Calculated properties

amorphous SiO₂ surface with 4.1 OH groups per nm², band of the O-H stretch of hydrogen-bonded OH bonded to Si (the lower in wavenumber of 2 such; 2 modes per cell) at the reacting site after the step O-H* + Si(nPr)(OMe)3 → O-Si(OMe)3* + C3H8, computational cell 1.5 nm² in area | PBEsol (remark: not checked against measurements; one small patch, and a learned potential made the glass; the product may have lower forms) | infrared intensity per cell for polarization perpendicular to the surface 200 km/mol